Computed values

tetragonal HgPtTi [No. 129] by optB86b-vdW => calculated band gap 0.0 eV